Calculated properties

orthorhombic Y2TaNbO8 in C222
functional: SevenNet-l3i5 (machine-learned potential)
remark: doubtful: the cell and its end members may not have kept one structure
mixing energy relative to YNbO4 and YTaO4 in the I-4m2 structure: -0.105 meV per atom